Computed values

1. the reaction Mo(cyclo[C(CH2CH2)CHCHCHCH])* → Mo* + cyclo[C(CH2CH2)CHCHCHCH]* on Mo(110): harmonic transition-state theory on optB88-vdW//rev-vdW-DF2 (remark: the same calculation in rev-vdW-DF2 missed its lab check on barriers; the barrier may be far too high, as the path may not begin at the reactant's lowest pose) log10 of the reverse reaction rate per site in s⁻¹ at unit coverages and 300 °C 6.7
2. elementary step SiH$_3$Cl* → SiH$_3$* + Cl* on NiSi(111) (Ni/Si termination) precovered with 1.9 ethylcyclopentadienyl (EtCp) per nm², 1.54 nm² of surface per periodic cell: harmonic transition-state theory on RPBE//rev-vdW-DF2 log10 of the reverse reaction rate per site in s⁻¹ at unit coverages and 300 °C -2.4, common logarithm of the reaction probability per surface collision from the gas phase at 300 °C, layer blocking not included -8.3